amorphous InGaZnO4 of low density (5.24 g/cm³), Ga atom (bonded to 4 O; 3.03 Å from the defect) at interstitial H (charge -1; as a hydroxyl; nearest metals Zn at 2.6 Å, In at 2.7 Å, In at 2.7 Å, Ga at 3.0 Å and Ga at 3.3 Å) by r²SCAN (remark: such values missed their lab check; a learned potential made the glass; metals trap two of the electrons, and in HSE06 such forms are almost never as stable as charge +1; includes a lasting rearrangement of the glass) => quadrupole coupling C_Q of ⁷¹Ga 21.5 MHz, field-gradient asymmetry η 0.59